{"compound": "gas-phase reaction Ta(NtBu)(OEt)3 → Ta(NtBu)(OEt)2 + OEt", "method": "a collision-limit estimate on PBE0-D3(BJ)", "remark": "not checked against measurements", "log10 of an upper bound on the high-pressure rate constant in s⁻¹ (200 °C)": -28.8, "log10 of an upper bound on the high-pressure rate constant in s⁻¹ (300 °C)": -20.0, "log10 of an upper bound on the high-pressure rate constant in s⁻¹ (400 °C)": -13.8}